Computed values

We ran rev-vdW-DF2 on Mn impurity at the coincidence-matched Ir(111)/bilayer-graphene heterointerface (one solute atom per 0.83 nm², matched at 13:16 surface cells, rotated by 13.9°, graphene strained by -0.5% and -0.5%) (remark: the same calculation in r2SCAN missed its lab check; an idealized interface, with no sites tried inside the graphene) and found that its Rice-Wang change in the work of separation per solute atom (negative if embrittling) (solute on the graphene fracture surface) is 4.51 eV.
We ran DFT-r2SCAN on In segregant at the Ta-terminated Mo(110)/WC-type TaN(0001) coincidence interface (one solute atom per 1.05 nm², matched at 15:14 surface cells, rotated by 0.4°, TaN strained by 1.4% and -0.7%) (remark: this method missed its lab check; an idealized interface, with no sites tried inside the TaN; the host has moments that may be an artifact) and found that its Rice-Wang change in the work of separation per solute atom (negative if embrittling) (solute on the Mo fracture surface) is -1.84 eV and its change in the work of separation per area (solute on the Mo fracture surface) is -0.28 J/m².
We ran RPBE on Co substituted for Mo at the coincidence heterointerface between (110)-oriented tetragonal MoSi2 and (0001)-oriented β-Si3N4 (one solute atom per 0.53 nm², matched at 3:1 surface cells, rotated by 29.9°, Si3N4 strained by 3.1% and 2.8%) (remark: the same calculation in r2SCAN missed its lab check; an idealized interface, with no sites tried inside the Si3N4; the fracture surfaces are metastable; includes a transfer of charge that parted faces wouldn't have) and found that its Rice-Wang change in the work of separation per solute atom (negative if embrittling) (solute on the Si3N4 fracture surface) is 3.36 eV.
When an Ti atom replacing W at the coincident-lattice interface between tetragonal WSi2(110) and the Si-terminated (111) face of 3C-SiC (one solute atom per 0.71 nm², matched at 4:9 surface cells, rotated by 0.2°, SiC strained by -1.7% and -2.5%) is calculated with RPBE (remark: the same calculation in r2SCAN missed its lab check; an idealized interface, with no sites tried inside the SiC; includes a transfer of charge that parted faces wouldn't have), the Rice-Wang change in the work of separation per solute atom (negative if embrittling) (solute on the SiC fracture surface) is 1.22 eV.
When Pd at the Σ13 (431) symmetric tilt grain boundary about [-111] in bcc Mo (one solute atom per 1.01 nm²) is calculated with RPBE (remark: only its sign in r2SCAN was checked against measurements), the Rice-Wang change in the work of separation per solute atom (negative if embrittling) (solute left where the cleavage finds it) is -0.91 eV.
We ran RPBE on Ti substituting for Ru at the RuAl(110)/N-terminated TiN(111) coincidence interface (one solute atom per 1.64 nm², matched at 13:21 surface cells, rotated by 11.3°, TiN strained by 1.7% and -1.2%) (remark: the same calculation in r2SCAN missed its lab check; an idealized interface, with no sites tried inside the TiN) and found that its Rice-Wang change in the work of separation per solute atom (negative if embrittling) (solute on the TiN fracture surface) is -0.70 eV.
When Mn substituting for Mo at the coincidence interface of tetragonal MoSi2(110) with Ta-terminated WC-type TaN(0001) (one solute atom per 0.71 nm², matched at 4:9 surface cells, rotated by 0.1°, TaN strained by 2.8% and 2.5%) is calculated with RPBE (remark: the same calculation in r2SCAN missed its lab check; an idealized interface, with no sites tried inside the TaN; the conductor would break within itself first), the Rice-Wang change in the work of separation per solute atom (negative if embrittling) (solute on the TaN fracture surface) is 1.47 eV.
When θ-CuAl2(001) (Al-terminated)/WC-type TaN(0001) (Ta-terminated) CSL interface with Si in place of Cu (one solute atom per 1.08 nm², matched at 3:15 surface cells, rotated by 15°, TaN strained by 0.1% and -3.7%) is calculated with DFT-r2SCAN (remark: this method missed its lab check; an idealized interface, with no sites tried inside the TaN; the fracture surfaces are metastable; a lower, rearranged form isn't counted; may depend strongly on the coverage; the host has moments that may be an artifact; the conductor would break within itself first), the Rice-Wang change in the work of separation per solute atom (negative if embrittling) (solute on the CuAl2 fracture surface) is -0.37 eV and the change in the work of separation per area (solute on the CuAl2 fracture surface) is -0.05 J/m².
When Co-site Sn at the Si-terminated CoSi2(111)–BLG coincidence interface (one solute atom per 1.10 nm², matched at 3:7 surface cells, rotated by 10.9°, graphene strained by 0.1% and 0.1%) is calculated with r²SCAN+rVV10 (remark: the same calculation in r2SCAN missed its lab check; an idealized interface, with no sites tried inside the graphene), the Rice-Wang change in the work of separation per solute atom (negative if embrittling) (solute on the CoSi2 fracture surface) is -0.32 eV and the change in the work of separation per area (solute on the CoSi2 fracture surface) is -0.05 J/m².
We ran DFT-r2SCAN on Mn_Ti at the coincidence-site interface between C54 TiSi2(001) and 3C-SiC(111) terminated by Si (one solute atom per 0.59 nm², matched at 3:7 surface cells, rotated by 10.7°, SiC strained by 1.6% and 1%, with a the shortest axis and c the longest) (remark: this method missed its lab check; an idealized interface, with no sites tried inside the SiC) and found that its Rice-Wang change in the work of separation per solute atom (negative if embrittling) (solute on the TiSi2 fracture surface) is -0.10 eV and its change in the work of separation per area (solute on the TiSi2 fracture surface) is -0.03 J/m².
We ran DFT-PBEsol on W_Co at the Si-terminated CoSi2(111)/β-Si3N4(0001) coincidence interface (one solute atom per 0.49 nm², matched at 4:1 surface cells, rotated by 0°, Si3N4 strained by -1.2% and -1.2%) (remark: the same calculation in r2SCAN missed its lab check; an idealized interface, with no sites tried inside the Si3N4; depends on the coverage, as the cell is narrow; the fracture surfaces are metastable) and found that its Rice-Wang change in the work of separation per solute atom (negative if embrittling) (solute on the CoSi2 fracture surface) is 0.22 eV.
We ran RPBE on Cr at the coincidence interface of Ru(0001) with β-Si3N4(0001) (one solute atom per 1.58 nm², matched at 25:3 surface cells, rotated by 30°, Si3N4 strained by 2.6% and 2.6%) (remark: the same calculation in r2SCAN missed its lab check; an idealized interface, with no sites tried inside the Si3N4; the fracture surfaces are metastable; includes a transfer of charge that parted faces wouldn't have) and found that its Rice-Wang change in the work of separation per solute atom (negative if embrittling) (solute on the Si3N4 fracture surface) is 0.71 eV.